MgZn₂O₃ (space group P6₃mc, #186), neutral vacancy on the Zn sublattice (V_Zn) (site 1 of 2), 36-atom supercell by AM05 (remark: doubtful: the moment doesn't fit the electron count, so bands are partly filled on this k-mesh) → net spin moment of the cell 1.854 μB, largest spin moment on one atom 0.337 μB